Computed values

1. orthorhombic TiZrSn2O6 [Pmm2, no. 25], same cell size and shape as Pb2ZrTiO6: DFT (r2SCAN) (remark: doubtful: the result may have an error that comes from the set-up or the analysis) average electron effective mass 0.53 m0
2. Mg3Cd5O8 [Pm]: DFT-PBE average electron effective mass 0.18 m0
3. cubic AgYCs2F6 [Fm-3m, no. 225], +4.5% (110) biaxial strain, out-of-plane dimension fixed: DFT-PBE average electron effective mass 0.63 m0
4. LuTaO4 [P-4m2]: DFT-PBE (remark: doubtful) average electron effective mass 0.62 m0
5. KF [Fm-3m], +1% uniaxial strain along [001]: r2SCAN+D3(BJ)-ATM average electron effective mass 0.54 m0
6. tetragonal Sc2LuLaO6 [P4/mmm, no. 123]: DFT-PBEsol average electron effective mass 0.59 m0
7. HfGe2Si3N8 [C2], -2% biaxial strain in the (001) plane: DFT (r2SCAN) average electron effective mass 0.46 m0
8. monoclinic BiSbS3 [C2/m, no. 12]: TPSS average electron effective mass 0.21 m0
9. hexagonal Zr3Si3N8 [P-6, no. 174]: DFT-PBE average electron effective mass 0.47 m0
10. cubic perovskite TiBaO3, shear strain of +3.6% between the [001] and [110] directions: WC average electron effective mass 0.55 m0 [expt.: TiBaO3 (P4mm): electron mass = 6.5 m_e (n-type)]
11. tetragonal MnLi2F6 [P4_2/mnm, no. 136], biaxial ε∥ = -1.6%, (001) plane: RPBE (remark: doubtful) average electron effective mass 7.60 m0
12. monoclinic SnCdO2 [Pm, no. 6]: rev-vdW-DF2 average electron effective mass 0.59 m0
13. GeSn2N4 [P21/m], +2% biaxial strain in the (001) plane: DFT-PBE (remark: doubtful: the gap is so narrow that the bands may be inverted) average electron effective mass 0.09 m0
14. tetragonal Ti2ZrBa3O9 [P4mm, no. 99], pressure: 5 GPa: vdW-DF2 average electron effective mass 0.66 m0
15. monoclinic GeSiO4 [P2_1/c, no. 14], uniaxially strained by +2% along [001]: GLLB-SC average electron effective mass 0.38 m0
16. 10H-ZnS, biaxial ε∥ = -1.6%, (0001) plane: DFT-PBE average electron effective mass 0.17 m0 [expt.: unstrained ZnS (phase not stated): electron mass = 0.28 m_e (300 K)]